Calculated properties

- TlBr in Cmcm, neutral Tl vacancy, 24-atom cell, Br-rich: rev-vdW-DF2 energy of formation 0.10 eV
- PtNi6Sn in P-6m2, neutral Ni vacancy (site 2 of 2), 24-atom cell, from the pure elements: DFT-HSE06 (remark: doubtful: it includes the strain energy of another functional's geometry) energy of formation 0.57 eV